With r2SCAN+U, we obtain for triclinic Cu3NiF6 [P-1] (remark: without LO-TO splitting) a maximum zone-center phonon frequency (no LO-TO splitting) of 508 1/cm.

With r²SCAN, we obtain for orthorhombic Co5B16 [Pmma] (remark: without LO-TO splitting) a maximum zone-center phonon frequency (no LO-TO splitting) of 1089 1/cm.